crystal; case; theory; remark; impurity segregation energy with respect to the substitutional position in bulk Ru (negative = attractive) [eV]
Cu solute at the (10-12)[1-210] symmetrical tilt grain boundary in hcp Ru; substituting on the most open Ru site, one solute atom per 0.69 nm²; r²SCAN; this method missed its lab check; -0.13